First-principles data

r2SCAN run on TaMo2 (P-3m1), Re substituting for Mo (next to 2 Mo and 6 Ta), 1 in 24 finished: substitutional energy = -0.52 eV
MACE-MPA-0+D3(BJ) (machine-learned potential) run on MoS₃SeW (#164), As incorporated on the Se sublattice, 1 in every 6 substituted finished: substitutional energy = 1.20 eV
LDA run on Cu₂Ge₂Mg₂Y (#166), In incorporated on the Ge sublattice, 1 in every 8 substituted (remark: doubtful: it includes the strain energy of another functional's geometry) finished: substitutional energy = 0.92 eV
SCAN+rVV10 run on lithium niobite (LiNbO₂), Ag incorporated on the Nb sublattice, 1 in every 8 substituted (remark: doubtful: it includes the strain energy of another functional's geometry) finished: substitutional energy = 6.56 eV
r2SCAN+SOC run on AuIrRhZn₃Zr₃ (#143), Al incorporated on the Zn sublattice, 1 in every 9 substituted (remark: doubtful: it includes the strain energy of another functional's geometry) finished: substitutional energy = -0.63 eV
r2SCAN run on As₂Ga₂In₅P₅ (#44), Te incorporated on the As sublattice (next to 4 In), 1 in every 4 substituted finished: substitutional energy = 1.06 eV
LDA run on BGa₄In₂P₇ (#8), Si incorporated on the In sublattice (site 2 of 2), 1 in every 4 substituted (remark: doubtful: it includes the strain energy of another functional's geometry) finished: substitutional energy = 0.46 eV
PET-OMAD-S (machine-learned potential) run on Zr2Rh2Ag (P4/mbm), Hf substituting for Zr, 1 in 12 finished: substitutional energy = -0.04 eV
rev-vdW-DF2 run on MoNbTe₈W₂ (#25), I incorporated on the Te sublattice (next to 1 Nb and 2 W), 1 in every 16 substituted finished: substitutional energy = -0.31 eV
PBEsol run on Ca₂Ir₃RuSi₄ (#115), La incorporated on the Ca sublattice, 1 in every 8 substituted finished: substitutional energy = -0.71 eV
r2SCAN run on Li2SrAg2P2 (R-3m), Si substituting for P, 1 in 8 finished: substitutional energy = 1.49 eV
HSE06 run on Rb₂TeBr₆ (rubidium hexabromotellurate) (#87), Se incorporated on the Br sublattice (1-fold site), 1 in every 24 substituted (remark: doubtful: it includes the strain energy of another functional's geometry) finished: substitutional energy = 2.15 eV
BEEF-vdW run on CrNi5 (P-62m), Pd substituting for Ni (next to 3 Cr and 9 Ni), 1 in 30 (remark: doubtful: it includes the strain energy of another functional's geometry) finished: substitutional energy = 0.33 eV
HSE06 run on Zr6PtSb2 (P31m), Pb substituting for Sb, 1 in 12 finished: substitutional energy = 1.45 eV
PBEsol run on ordered Si₁.₅Sn₀.₅C (#156), B incorporated on the C sublattice (site 2 of 4), 1 in every 12 substituted finished: substitutional energy = -1.17 eV
r2SCAN+D3(BJ)-ATM run on SrIn₂O₄ (strontium indate) (#227), H incorporated on the O sublattice, 1 in every 16 substituted finished: substitutional energy = 4.92 eV
PET-MAD-S 1.6 (machine-learned potential) run on CaPRh (#198), C incorporated on the P sublattice, 1 in every 8 substituted finished: substitutional energy = 2.15 eV
MACE-MPA-0 (machine-learned potential) run on S₆TaW₂ (#8), N incorporated on the S sublattice (site 1 of 6), 1 in every 30 substituted (remark: doubtful: it includes the strain energy of another functional's geometry) finished: substitutional energy = 1.72 eV
rev-vdW-DF2 run on InNbO₄ (indium niobate) (#13), Tl incorporated on the In sublattice, 1 in every 4 substituted (remark: doubtful: it includes the strain energy of another functional's geometry) finished: substitutional energy = 2.55 eV
r2SCAN run on Ag₃Te₄V (#215), Se incorporated on the Te sublattice, 1 in every 16 substituted finished: substitutional energy = -0.39 eV
HSE06 run on Ag₂MgSe₄Sn (#82), Cd incorporated on the Ag sublattice (site 2 of 2), 1 in every 8 substituted (remark: doubtful: it includes the strain energy of another functional's geometry) finished: substitutional energy = 0.13 eV
r2SCAN run on Mg2YPd (Cmcm), Pt substituting for Pd, 1 in 6 finished: substitutional energy = -0.89 eV
SevenNet-l3i5 (machine-learned potential) run on L12 InPt₃, Fe incorporated on the Pt sublattice, 1 in every 24 substituted finished: substitutional energy = 0.27 eV
PET-MAD-S 1.6 (machine-learned potential) run on La3Ag4Sn2Ge2 (C2/m), Al substituting for Sn, 1 in 6 finished: substitutional energy = 0.48 eV